Simulation summary

| Compound | Space group | Functional | Remark | Formation energy [eV/atom] |
|---|---|---|---|---|
| BiSbS2 | P3m1, #156 | DFT (PBE) | doubtful: it includes the strain energy of another functional's geometry | -0.2 |
| MgCrO3 | Pm-3m, #221 | DFT (PBE) | - | -1.8 |
| Ni4Co4CN | P4/mmm, #123 | DFT (PBE) | doubtful: it includes the strain energy of another functional's geometry | 0.2 |
| In2NI | P-6m2, #187 | r2SCAN+rVV10 | - | 0.0 |
| CuNi2O3 | Cmmm, #65 | DFT (PBE) | doubtful | -0.5 |
| ordered AlTe0.5Se0.5 | P63mc, #186 | rev-vdW-DF2 | - | -0.5 |
| FeCo2Si6 | P-3m1, #164 | DFT-LDA | doubtful: it includes the strain energy of another functional's geometry | -0.5 |
| Ti3Co3Ge2Si | P-62m | DFT (PBEsol) | - | -0.7 |